## Ti3TaC4 (space group Cmmm)
DFT (r2SCAN) results
atomic volume: 10.4 Å³/atom

## (0001)-oriented D019 Ni<sub>3</sub>In surface, outermost layer Ni<sub>3</sub>In, subsurface Ni<sub>3</sub>In
DFT (r2SCAN) results
WF: 4.71 eV

## AgCdAlTe<sub>3</sub> (space group Cm, no. 8), tellurium monovacancy, 2a site at (0.5, 0, 0.26)
hybrid DFT (HSE06) results
(2+/0) defect level above the top of the valence band: 0.16 eV
(2+/0) defect level below the bottom of the conduction band: 1.17 eV
(0/−) defect level above the top of the valence band: 0.95 eV
(0/−) defect level below the bottom of the conduction band: 0.38 eV
(−/2−) defect level above the top of the valence band: 1.26 eV
(−/2−) defect level below the bottom of the conduction band: 0.07 eV

## In4Te3 (space group Pnnm), (100) surface, ending in In over InTe3, from the bulk band edges
hybrid DFT (HSE06) results
conduction band minimum below the vacuum level: 4.72 eV

## bismuth scandate (space group R3c, no. 161), fluorine-on-oxygen substitution
r2SCAN with HSE06 band edges results
number of unpaired electrons in the +1 charge state: 0.00
number of unpaired electrons in the 0 charge state: 1
number of unpaired electrons in the -1 charge state: 0.00

## MgCuAs (space group P4/nmm, no. 129), selenium-on-arsenic substitution, under the most favorable growth conditions for the defect
r2SCAN with HSE06 band edges results
remark: further charges may be stable
formation energy in the +1 charge state with the Fermi level at the valence band maximum: 1.30 eV
formation energy in the 0 charge state with the Fermi level at the valence band maximum: 1.52 eV

## MgB7 (space group Imma), (110) surface, ending in Mg over 2 B and, on the other side, ending in 2 B over B
DFT (r2SCAN) results
average surface energy: 2.99 J m⁻²
occupied surface-state energy relative to the VBM: 0.51 eV
depth of empty surface states below the conduction band minimum: 1.02 eV
mean tensile surface stress averaged over in-plane directions: 1.1 N/m

## delafossite CuScO2 (space group R-3m), neutral Cu vacancy, Cu-rich
DFT (r2SCAN) results
formation energy without structural relaxation: 1.76 eV
ΔM<sub>tot</sub>: 1 μB

## yttrium thiophosphate (space group I4<sub>1</sub>/acd, no. 142), zirconium-on-yttrium substitution, 8a site at (0, 0.25, 0.38)
r2SCAN with HSE06 band edges results
number of unpaired electrons in the +1 charge state: 0.00
number of unpaired electrons in the 0 charge state: 1
number of unpaired electrons in the -1 charge state: 0.00
number of unpaired electrons in the -3 charge state: 0.00

## Ga4Se3S (space group P63mc), S vacancy, in the growth that favours it most
r2SCAN+rVV10 with HSE06 band edges results
energy of defect formation with the Fermi level at the gap centre: 1.88 eV

## chromium monogermanide (space group P2<sub>1</sub>3, no. 198), phosphorus dissolved at low concentration
DFT (r2SCAN) results
remark: it replaces Ge; with a chemical potential of 0.0 eV for the replaced atom
solution energy relative to the elemental solute: -0.58 eV

## strontium lanthanum gallate (space group I4mm, no. 107), lanthanum monovacancy
hybrid DFT (HSE06) results
(3+/+) defect level above the top of the valence band: 0.19 eV
(3+/+) defect level below the bottom of the conduction band: 4.59 eV
(+/0) defect level above the top of the valence band: 0.70 eV
(+/0) defect level below the bottom of the conduction band: 4.09 eV

## LuBiO<sub>3</sub> (space group Pnma, no. 62), interstitial oxygen
r2SCAN with HSE06 band edges results
remark: further charges may be stable
(0/2−) defect level above the top of the valence band: 0.94 eV
(0/2−) defect level below the bottom of the conduction band: 3.02 eV

## calcium cyanamide (space group R-3m, no. 166), oxygen-on-nitrogen substitution, under the most favorable growth conditions for the defect
r2SCAN with HSE06 band edges results
remark: further charges may be stable
formation energy in the +1 charge state with the Fermi level at the valence band maximum: -0.10 eV
formation energy in the 0 charge state with the Fermi level at the valence band maximum: 2.86 eV
formation energy in the -1 charge state with the Fermi level at the valence band maximum: 5.84 eV

## (10-11)-oriented LaVGe<sub>3</sub> surface (space group P6<sub>3</sub>/mmc, no. 194), outermost layer a half layer of Ge, subsurface Ge
DFT (r2SCAN) results
WF: 4.23 eV

## Ir3Si2 (space group P-3m1), (01-11) surface, ending in Si over 3 Ir
DFT (r2SCAN) results
WF: 4.86 eV

## (1 0 1)-oriented Co<sub>4</sub>Ga surface (space group I4/m, no. 87), outermost layer a half layer of Ga, subsurface Co
DFT (r2SCAN) results
perpendicular relaxation of the outermost gallium atoms away from the slab's central plane: -0.08 Å

## SrSc<sub>2</sub>S<sub>4</sub> (space group Pnma, no. 62), neutral scandium monovacancy, 4c site (0.06, 0.25, 0.39), under Sc-rich conditions
DFT (r2SCAN) results
E<sub>form</sub>: 8.55 eV

## inverse spinel magnesium orthostannate (space group Imma, no. 74), vanadium-on-tin substitution
r2SCAN with HSE06 band edges results
number of unpaired electrons in the +1 charge state: 0.00
number of unpaired electrons in the 0 charge state: 1
number of unpaired electrons in the -1 charge state: 2

## (1 0 0)-oriented ordered ZnSe<sub>0.25</sub>S<sub>0.75</sub> surface (space group P-43m, no. 215), outermost layer a half layer of Zn, subsurface 2 S, from the bulk band edges
hybrid DFT (HSE06) results
conduction band minimum below the vacuum level: 3.14 eV

## ZrAs<sub>2</sub>Se (space group P4mm, no. 99)
r2SCAN+rVV10 results
single-layer strain on separation from the parent crystal: 0.0 %
interlayer d-spacing of the bulk: 6.88 Å
closest atomic contact between neighboring layers: 3.98 Å

## BeSiAsP (space group Cc, no. 9), aluminum-on-beryllium substitution, under the most favorable growth conditions for the defect
r2SCAN with HSE06 band edges results
energy of defect formation with the Fermi level at the gap centre: 0.45 eV

## 3C-SiC (space group F-43m), Si on C's site
DD-RSH-CAM results
remark: further charges may be stable
zero-phonon line for electron capture in charge state +1: 1.92 eV
structural relaxation energy after a defect of charge +1 captures an electron: 0.41 eV
average phonon energy for electron capture in charge state +1: 85 meV
lower bound on the HR factor for electron capture at charge +1: 4.8
classical activation energy for non-radiative electron capture by a centre of charge +1: 1.42 eV
E<sub>em</sub> (radiative e⁻ capture, initial charge +1): 1.52 eV

## tin diiodide (space group P6<sub>3</sub>mc, no. 186)
r2SCAN+rVV10 results
computed bandgap energy: 1.98 eV
observed: SnI2 (C2/m): band gap = 2.4 eV

## double perovskite Cs<sub>2</sub>NaErCl<sub>6</sub>, interstitial chlorine
r2SCAN+rVV10 with HSE06 band edges results
number of unpaired electrons in the +1 charge state: 0.00
number of unpaired electrons in the 0 charge state: 1
number of unpaired electrons in the -1 charge state: 0.00

## α-aluminum oxide (space group R-3c, no. 167), lanthanum–copper complex (La<sub>Al</sub>–Cu<sub>i</sub>)
hybrid DFT (HSE06) results
E<sub>bind</sub> for La<sub>Al</sub><sup>0</sup> + Cu<sub>i</sub><sup>3+</sup> ⇌ (La<sub>Al</sub>–Cu<sub>i</sub>)<sup>3+</sup> (positive means attraction): 0.40 eV
E<sub>bind</sub> for La<sub>Al</sub><sup>0</sup> + Cu<sub>i</sub><sup>+</sup> ⇌ (La<sub>Al</sub>–Cu<sub>i</sub>)<sup>+</sup> (positive means attraction): 0.33 eV

## Mg<sub>2</sub>In<sub>2</sub>Se<sub>5</sub> (space group P-3m1, no. 164), nitrogen-on-selenium substitution, defect at 2d (1/3, 2/3, 0.82), optimal synthesis conditions for its formation
r2SCAN+rVV10 with HSE06 band edges results
remark: further charges may be stable
energy of defect formation with the Fermi level at the gap centre: 2.30 eV

## (0 0 1)-oriented ordered BeTe<sub>0.75</sub>Se<sub>0.25</sub> surface (space group P-4m2, no. 115), outermost layer a half layer of Be, subsurface Te, Be and Se, from the bulk band edges
DFT (r2SCAN) results
VBM depth below vacuum: 5.19 eV

## MnCrS<sub>4</sub> (space group P2/m, no. 10)
r2SCAN+rVV10 results
monolayer thickness t (top to bottom atomic plane): 2.74 Å
interlayer d-spacing of the bulk: 5.33 Å
closest atomic contact between neighboring layers: 3.32 Å

## alpha-WB (space group I41/amd)
DFT (r2SCAN) results
B–B nearest-neighbor distance: 1.89 Å
shortest W–B distance: 2.32 Å

## Ni<sub>0.917</sub>Ca<sub>0.083</sub>Nb<sub>2</sub>O<sub>6</sub> (space group Pbcn, no. 60), statistically disordered mixed crystal
r2SCAN+U results
enthalpy of formation: -2.69 eV/atom

## TmNi4Cd (space group F-43m), (110) surface, ending in half a plane of Ni over TmNi2Cd
DFT (r2SCAN) results
perpendicular relaxation of the outermost nickel atoms away from the slab's central plane: -0.26 Å